Simulation summary

Task: estimate the rVV10 result for Sr₂Pd₂Au₂As₂BiSb in Imma (remark: doubtful: it includes the strain energy of another functional's geometry).
Answer: mixing energy relative to SrPdAuAsSb and SrPdAuAsBi in the P4/nmm structure -3.120 meV/atom